Nb(NMe2)5 adsorbed on hydroxylated α-Al2O3(0001), with 15.3 bridging OH per nm², adsorbed as the whole molecule, 0.73 per square nanometre by r2SCAN+rVV10 -> closest nonbonded contact between adsorbate C and surface H 2.46 Å
CpH adsorbed on α-cristobalite SiO2(101) with 4.9 single silanols per nm², adsorbed as the whole molecule, 0.61 per square nanometre by r2SCAN+rVV10 -> closest nonbonded contact between adsorbate C and surface H 2.20 Å